crystal; case; method; remark; ¹⁷O Fermi contact term [MHz]; ¹⁷O anisotropic HFCC A_aniso (A∥ = A_iso + 2A_aniso) [MHz]; nuclear quadrupole coupling constant of ¹⁷O [MHz]; asymmetry parameter η; spin density integrated over the atom's Voronoi cell [electrons]; site-projected net spin of s character (PAW sphere) [electrons]
tetragonal germanium dioxide; complex of As incorporated on the Ge sublattice and F incorporated on the O sublattice, charge +1, spin 1/2, about Cs symmetry, nucleus: O with 2 Ge at 1.86 to 1.93 Å and 1 As at 1.90 Å, 1.9 Å from the atom with the most spin; HSE06 hybrid DFT; this charge is never the stable one; -94.9; -19.7; 8.45; 0.12; 0.117; 0.011